[HISS] Mg5Rh4Ga2 in P-1, (001) surface, 22.4 Å film: workfunction = 4.32 eV